Computed values

1. CdSb₂ (cadmium antimonide) (P-3m1): r²SCAN+rVV10 density 7.13 g/cm^3, formation energy with respect to competing phases 108 meV per atom, atomisation energy per atom 2.25 eV/atom, density of states at the Fermi level 0.41 per eV per atom